Calculated properties

Calculations on HCN* → CH* + N* on Al-precovered Al/Co-terminated CoAl(110) (14.3 Al/nm²) (0.91 nm² cell) with rev-vdW-DF2 yield a C-N distance in the transition state (breaking bond) of 1.92 Å, a magnitude of the transition state's imaginary frequency (rigid slab) of 389 cm-1, a net Bader charge on the adsorbate in the transition state of -3.59 e and a zero-point correction to the forward barrier of -0.07 eV. With rev-vdW-DF2, we obtain for the reaction CH3C(C)(CH3)NH2* → CH3C(C)CH3* + NH2* on W(110) a C-N distance in the transition state (breaking bond) of 1.96 Å, a magnitude of the transition state's imaginary frequency (rigid slab) of 453 cm-1, a net Bader charge on the adsorbate in the transition state of -1.07 e and a zero-point correction to the forward barrier of -0.11 eV. Calculations on CH2NH2* dissociation to CH2* + NH2* on NiAl(100)-Al with rev-vdW-DF2 yield a C-N distance in the transition state (breaking bond) of 2.44 Å, a magnitude of the transition state's imaginary frequency (rigid slab) of 313 cm-1, a net Bader charge on the adsorbate in the transition state of -1.32 e and a zero-point correction to the forward barrier of -0.18 eV.